Simulation summary

hexagonal LaNiPH₂ [P6₃/mmc] by r2SCAN → theoretical density 6.20 g/cm3, energy above the convex hull of competing phases -41 meV atom⁻¹, cohesive energy per atom 4.21 eV/atom, electronic DOS g(E_F) 0.16 per eV per atom